DFT results

Task: estimate the DFT-r2SCAN result for Ca2BiPdO6 (No. 14).
Answer: 2p orbital population per O atom (occupied states) 5.1 and centroid of the occupied O 2p PDOS (E_F = 0) -3.38 eV

Q: What does r2SCAN+rVV10 give for C10H9ClN4S (No. 2)?
A: The NN C–Cl separation is 1.73 Å.

Task: estimate the DFT-r2SCAN result for Y2Zr3Si4 (No. 14).
Answer: average volume per atom 20.2 Å³ per atom

Q: What does DFT-r2SCAN give for Ac2Fe2Ge2C (No. 12)?
A: The net magnetization is 0.00 μB/atom.

Task: estimate the r2SCAN+U result for Li4CoF7 (No. 44).
Answer: electron DOS effective mass 25 m0, electron effective density of states (Nc) at room temperature 3.2e+21 cm⁻³, energy of the next same-spin conduction band above the lowest conduction band 0.18 eV, effective hole mass 28 m0, m_h* (DOS) 14 m0 and 300 K effective density of valence-band states N_V 1.4e+21 cm⁻³

Q: What does DFT-r2SCAN give for Co6Zn5Ge (No. 10)?
A: The N(E_F) is 0.29 per eV per atom.

Q: What does DFT-HSE06 give for La2RhIrP2O2 (No. 115)?
A: The calculated bandgap is 0.00 eV.

Task: estimate the r2SCAN+rVV10 result for RbCeAgSe3 (No. 63).
Answer: barycentre of the filled part of the Ce 4f band referenced to the valence band edge E_v -0.65 eV, 4p orbital population per Se atom (occupied states) 4.6 and barycentre of the filled part of the Se 4p band referenced to the valence band edge E_v -1.71 eV

Task: estimate the DFT-r2SCAN result for Hf2VFe3 (No. 166).
Answer: absorption cross section per unit volume of a small sphere in water from 400 to 700 nm 12 μm²/μm³ and absorption cross section per unit volume of a small sphere in water from 700 to 1350 nm 3.7 μm²/μm³

Task: estimate the DFT-r2SCAN result for Sm3Rh2 (No. 148).
Answer: NN Sm–Rh separation 2.85 Å

Q: What does r2SCAN+U give for CuCo3(PO4)4 (No. 6)?
A: The effective mass of holes in a direction inclined at 3° to [10−1] is 3.7 m0, the hole effective mass along the b axis is 9.0 m0 and the hole effective mass at 23 degrees from the direction perpendicular to the bc plane is 29 m0.

Task: estimate the r2SCAN+rVV10 result for C6H6BrCuNO4 (No. 14).
Answer: magnetization 0.056 T

Task: estimate the DFT-r2SCAN result for Y2NiPt3Ge4 (No. 115).
Answer: interband imaginary permittivity ε″ at 3 eV 9.8 and interband imaginary permittivity ε″ at 5 eV 7.7

Task: estimate the DFT-r2SCAN result for CoTi4S8 (No. 12).
Answer: average Co Bader charge 0.81 e, average Ti Bader charge 1.80 e and average S Bader charge -1.00 e

Task: estimate the DFT-r2SCAN result for Sc3Zr2TiN6 (No. 12).
Answer: C44 188 GPa, C55 172 GPa, C66 171 GPa, C15 4.9 GPa, C25 -3.3 GPa and C35 -1.6 GPa

Q: What does DFT-r2SCAN give for NaErSi2O6 (No. 15)?
A: The ΔE(VB1–VB2) is 0.10 eV.